Calculated properties

formula & symmetry & system & functional & formation energy E$_{f}$ [eV] \\
\hline
HfTiN2 & I41/amd & neutral Ti vacancy, 32-atom cell, from the pure elements & DFT (PBEsol) & 2.9 \\
Au$_{3}$InSbBi & #11 & neutral vacant antimony site, pure-element reservoirs, 24-atom supercell & DFT (PBEsol) & 0.8 \\